Formula, Symmetry, System, Functional, Remark, Result
trigonal Ca2In2S5, P-3m1, -, HSE06+D3, -, mean atomic volume 25.2 Å³ per atom
tetragonal Rb4OSe, P4/mmm, -, LDA, doubtful, static εr 10.1
monoclinic MgZn2Ge3As6, C2, -, optPBE-vdW, -, formation enthalpy -0.16 eV atom⁻¹
monoclinic YNbO4, P2/c, +1.2% uniaxial strain along [100], GGA-PBEsol, -, E_strained − E_unstrained 1.269 meV atom⁻¹; longitudinal stress in uniaxial tension (+) or compression (−) 2.836 GPa
orthorhombic AlWO4, Cmmm, -, mBEEF, -, DOS within ~0.2 eV of EF 0.168 states/eV per atom
Ni2In-type MnCoGe, -, +1.5% uniaxial strain along [11-20], GGA-PBEsol, without LO-TO splitting, top zone-centre optical mode 299 cm^-1
tetragonal CuAlSe2, P42/m, +2.25% biaxial strain in the (001) plane, SOGGA, -, E_strained − E_unstrained 2.185 meV atom⁻¹; ⟨σ∥⟩ (tension positive) 0.667 GPa
trigonal Mg2Pd3Sb, P-3m1, +2.4% biaxial strain in the (0001) plane, r²SCAN+SOC, -, mean atomic volume 17.1 Å³ per atom